First-principles data

Q: What does r2SCAN give for a neutral Al vacancy (12-fold site) in PdAl6Ge2 [P31m] (27-atom cell, from the pure elements)?
A: The E_f is 0.07 eV.

Task: estimate the MACE-MPA-0 (machine-learned potential) result for a neutral hafnium monovacancy (next to 4 Cu and 9 Hf) in tetragonal Hf4RhCu [P4/mmm, no. 123] (24-atom supercell, elemental reference states).
Answer: E_f 2.77 eV

Task: estimate the r2SCAN result for a neutral Ta vacancy in TiTa2VSi8 [C2] (36-atom cell, from the pure elements).
Answer: E_f 1.15 eV

Task: estimate the rMS-RPBEl result for a neutral aluminum monovacancy in monoclinic Ga3AlN2As2 [Pm, no. 6] (32-atom supercell, elemental reference states) (remark: doubtful: it includes the strain energy of another functional's geometry).
Answer: E_f 1.10 eV

Q: What does SevenNet-0 (machine-learned potential) give for a neutral Sc-on-Ag antisite in ScAgTe2 [R3m] (28-atom cell, from the pure elements)?
A: The E_f is -1.18 eV.

Task: estimate the PBEsol result for a neutral Cd vacancy (site 2 of 3) in Mg2Cd3Zn3S8 [Pm] (32-atom cell, from the pure elements).
Answer: E_f 4.02 eV

Task: estimate the PBEsol result for a neutral zinc monovacancy (site 1 of 3) in monoclinic Mg3CdZn3O7 [Cm, no. 8] (28-atom supercell, elemental reference states).
Answer: E_f 6.01 eV

Task: estimate the PBEsol result for a neutral zirconium monovacancy (8-fold site) in hexagonal Zr5Sn3C [P63/mcm, no. 193] (36-atom supercell, elemental reference states).
Answer: E_f 1.92 eV